Calculated properties

ScPd₆Zn₅ (No. 65) by DFT (r2SCAN) → Fermi-level density of states 0.28 per eV per atom
V4Mo3Cr2 (C2/m) by DFT (r2SCAN) → Fermi-level density of states 0.67 per eV per atom